Calculated properties

Formula  Symmetry  System  Method  Remark  Result
Cd2Be3S2Te3  R3m, #160  -  r2SCAN  -  lowest zone-center optical phonon frequency (negative if imaginary) 29.10 1/cm
CsRb2LiF4  Imm2, #44  -  r2SCAN+D3(BJ)  -  lowest zone-center optical phonon frequency (negative if imaginary) 45.19 1/cm; relative permittivity εr (electronic contribution, averaged over directions) 2.144; polarization-averaged long-wavelength refractive index 1.464
NaCa2AsO  P4/mmm  -  SOGGA  -  lowest zone-center optical phonon frequency (negative if imaginary) 103.3 1/cm
Ba4AsSe2Br  P2/m, #10  -  r2SCAN  -  lowest zone-center optical phonon frequency (negative if imaginary) 51.19 1/cm
Na3In2GaO6  P-31m, #162  +2% [0001] uniaxial strain, lateral dimensions fixed  r2SCAN  -  lowest zone-center optical phonon frequency (negative if imaginary) 77.87 1/cm; relative permittivity εr (electronic contribution, averaged over directions) 3.478; polarization-averaged long-wavelength refractive index 1.865; birefringence (ne − no) -0.191
SrLaZn2Si2  P-3m1, #164  -  PBEsol  -  lowest zone-center optical phonon frequency (negative if imaginary) 94.55 1/cm; phonon contribution to the basal-plane electrical resistivity at 300 K 44.18 uOhm cm; e-ph resistivity at 300 K (I ∥ c) 334.8 uOhm cm; electron-phonon coupling constant λ 0.328; electronic mean free path at T = 300 K 4.659 nm
elpasolite Cs2AgBiCl6  -  (001) biaxial strain, ε = -0.8%  PBEsol  -  lowest zone-center optical phonon frequency (negative if imaginary) -25.52 1/cm; relative permittivity εr (electronic contribution, averaged over directions) 4.509; polarization-averaged long-wavelength refractive index 2.123; birefringence (ne − no) -0.026
RbScO2  P6_3/mmc, #194  external pressure of 3 GPa  BEEF-vdW  -  lowest zone-center optical phonon frequency (negative if imaginary) 70.11 1/cm
Ti4IrAg  P4/mmm, #123  -  PET-OMat-S (machine-learned potential)  -  lowest zone-center optical phonon frequency (negative if imaginary) 81.98 1/cm
Zn5STe4  Imm2  -  PET-OMAD-S (machine-learned potential)  -  lowest zone-center optical phonon frequency (negative if imaginary) 43.16 1/cm; lattice thermal conductivity at 300 K, averaged over x, y and z 7.963 W/m·K; average κL at 300 K (isotopically pure) 8.187 W/m·K
InAl5PAs5  Pmm2, #25  -  r2SCAN  -  lowest zone-center optical phonon frequency (negative if imaginary) 55.03 1/cm; lattice thermal conductivity at 300 K, averaged over x, y and z 32.33 W/m·K; average κL at 300 K (isotopically pure) 32.37 W/m·K
Sn2Ge3  C2/m, #12  -  r2SCAN  metallic, and in good metals electrons carry most of the heat; the lattice part leaves out scattering by electrons, so may be too high  lowest zone-center optical phonon frequency (negative if imaginary) 51.93 1/cm; lattice thermal conductivity at 300 K, averaged over x, y and z 17.50 W/m·K; average κL at 300 K (isotopically pure) 18.60 W/m·K
Ti2Si3C5  P3m1  -  PBEsol  -  lowest zone-center optical phonon frequency (negative if imaginary) 86.94 1/cm
SNF  P-42_1c, #114  external pressure of 4 GPa  r2SCAN+D3(BJ)  -  lowest zone-center optical phonon frequency (negative if imaginary) 76.84 1/cm
Ta3In  P4/mmm, #123  -  HSE12s  -  lowest zone-center optical phonon frequency (negative if imaginary) 114.2 1/cm
ZrMoN2  P-6m2, #187  -  LDA  -  lowest zone-center optical phonon frequency (negative if imaginary) 140.6 1/cm
BaRhSi3  I4mm, #107  -  SevenNet-0 (machine-learned potential)  -  lowest zone-center optical phonon frequency (negative if imaginary) 76.50 1/cm
Ga2AlN2As  Cm, #8  in the Ga2AlN2P lattice  r2SCAN  -  lowest zone-center optical phonon frequency (negative if imaginary) 106.5 1/cm
RhGa2  I4/mcm, #140  -  PET-OMAD-S (machine-learned potential)  -  lowest zone-center optical phonon frequency (negative if imaginary) 63.31 1/cm
RuSe2  C2/m, #12  -  rVV10  -  lowest zone-center optical phonon frequency (negative if imaginary) 97.52 1/cm
Al2STe2  Imm2, #44  -  WC  -  lowest zone-center optical phonon frequency (negative if imaginary) 69.67 1/cm
Cu3AsTe2Se2  C2, #5  -  MACE-MPA-0 (machine-learned potential)  -  lowest zone-center optical phonon frequency (negative if imaginary) 52.08 1/cm
Cu2Ga2STe3  C2  +1.8% shear strain between [100] and [010]  PBEsol  -  lowest zone-center optical phonon frequency (negative if imaginary) 59.55 1/cm
C54 TiGe2  Fddd  +1% biaxial strain in the (001) plane  HSE06  -  lowest zone-center optical phonon frequency (negative if imaginary) 91.20 1/cm
CsCoO2  P4/nmm, #129  -  r2SCAN  not the ground state; doubtful: two programs disagree under PBEsol  lowest zone-center optical phonon frequency (negative if imaginary) 55.83 1/cm
Pb5Se4Te  C2/m  +1.5% uniaxial strain along [001]  SevenNet-0 (machine-learned potential)  -  lowest zone-center optical phonon frequency (negative if imaginary) 31.11 1/cm
Ga3P2As  I-4m2, #119  (001) biaxial strain, ε = -2%  r2SCAN  -  lowest zone-center optical phonon frequency (negative if imaginary) 88.39 1/cm
La2AgSi  Pmmm  -  MACE-MPA-0 (machine-learned potential)  doubtful: it relaxed to a cell whose proportions differ from the given one's by over 8%  lowest zone-center optical phonon frequency (negative if imaginary) 51.05 1/cm
Ga3Al2P2Sb3  R3m, #160  +1% (0001) biaxial strain, out-of-plane dimension fixed  r2SCAN  -  lowest zone-center optical phonon frequency (negative if imaginary) 38.39 1/cm
Ga2Al2AsSb3  P3m1, #156  (11-20) biaxial strain, ε = +2%  PBEsol  -  lowest zone-center optical phonon frequency (negative if imaginary) 38.83 1/cm
double perovskite Ba2ScTaO6  Fm-3m, #225  -  HSE06  -  lowest zone-center optical phonon frequency (negative if imaginary) 107.0 1/cm
Ta5Rh  P4/mmm, #123  -  r2SCAN  -  lowest zone-center optical phonon frequency (negative if imaginary) 72.22 1/cm